First-principles data

We ran DFT (PBEsol) on Br₂HfSr [P3̄m1] (on the lattice of SrHfI2) and found that its mean distance to the nearest neighbour is 3.013 Å and its mean distance from the Br site to its 3 nearest neighbours is 2.821 Å.
When F₃Li₂Na [I4/mmm] (+2% uniaxial strain along [001], other dimensions held) is calculated with DFT (PBE), the mean distance to the nearest neighbour is 2.025 Å, the shortest distance from Na to its first shell of neighbours is 2.189 Å and the longest distance from Na to its first shell of neighbours is 2.290 Å.
When a sheet of GeSSe (on the lattice of SnSSe) is calculated with DFT (PBEsol), the mean distance to the nearest neighbour is 2.543 Å, the height between the outermost atoms is 2.758 Å and the mean distance from the Ge site to its 6 nearest neighbours is 2.555 Å.
We ran DFT (PBEsol) on AsMnNSn [P3m1] (on the lattice of MnSnNSb) and found that its mean distance to the nearest neighbour is 2.088 Å and its mean distance from the As site to its 3 nearest neighbours is 2.375 Å.
We ran DFT (PBEsol) on L12 Au₃Ni (+3% uniaxial strain along [110], other dimensions held) and found that its mean distance to the nearest neighbour is 2.807 Å, its shortest distance from Au to its first shell of neighbours is 2.807 Å and its longest distance from Au to its first shell of neighbours is 2.892 Å.
When BaFe₂O₆Sn [P4/mmm] (on the lattice of PbFe2SnO6) is calculated with DFT (PBE), the mean distance to the nearest neighbour is 2.072 Å and the mean distance from the Ba site to its 12 nearest neighbours is 2.791 Å.
When Ge₂MgO₆Zn [R3] (on the lattice of MgZnSn2O6) is calculated with DFT (PBE), the mean distance to the nearest neighbour is 1.994 Å and the mean distance from the Ge site to its 6 nearest neighbours is 2.003 Å.
We ran r2SCAN meta-GGA on AuZr₂ [I4/mmm] (on the lattice of CuZr2) and found that its mean distance to the nearest neighbour is 2.898 Å and its mean distance from the Au site to its 12 nearest neighbours is 3.004 Å.